InCd2LiTe4 (space group I-42m), tin replacing indium, sublattice concentration 1/4; r²SCAN (remark: doubtful: the moment doesn't fit the electron count, so bands are partly filled on this k-mesh); total spin moment m_s of the cell: 0.502 Bohr magnetons; maximum spin magnetic moment on a single atom: 0.075 Bohr magnetons
Ga2Mg5 (space group C2/c), aluminum replacing gallium, sublattice concentration 1/8; HSE; electronic density of states near the Fermi level (within about 0.4 eV): 0.290 states/eV per atom